First-principles data

FeB-type titanium monosilicide [Pnma, no. 62], +3.6% isotropic strain within the (001) plane by DFT-r2SCAN → calculated band gap 0.00 eV [experimental value: unstrained TiSi (Pnma): band gap = 0 eV (metallic, no gap)]
Ge1 Si1 [Cm, no. 8] by HSE06@PBE → calculated direct band gap 1.406 eV